Simulation summary

AlN(0001), with three F for every four top Al atoms, surface Al atom (bonded to F and 3 N; 1.7 Å below the adsorbate-free surface's top heavy atom; one of 2 alike) beside intact adsorbed MoO2Cl2, coverage 1.00 per nm²
functional: PBEsol ΔSCF on r²SCAN+rVV10 geometries
remark: its lab check passed, but had no case like this; the slab has an unscreened polarization field; the slab's own field lowers the top's lines by roughly 0.55 eV against the substrate's; a bond of the surface opens
E_B(Al 2p3/2) − E_B(substrate Al 2p3/2): -0.53 eV